At the HSE06@PBE level, the (010) facet of orthorhombic ordered Sn0.5Ge0.5O2 in Pmn2_1 (9.3 Å film) shows an electron affinity χ of 6.48 eV.
According to r2SCAN+SOC, the (11-20) facet of θ-tantalum nitride in P-6m2 (4.4 Å film) (remark: doubtful: it includes the strain energy of another functional's geometry) has a surface energy per unit area of 3.50 J/m².
At the PW91 level, the (001) facet of periclase (magnesium oxide) (10.5 Å film) shows an E_vac − E_VBM of 5.28 eV. Experiment gives MgO (Fm-3m) an ionisation energy of 6.7 eV (MIES).
According to GGA-PBE, the (0001) surface of SnO2 in P3221 (10.6 Å film) has a theoretical bandgap of 1.78 eV. In experiments on bulk SnO2 (phase not stated), the band gap is 3.5 eV (before swift heavy ion irradiation).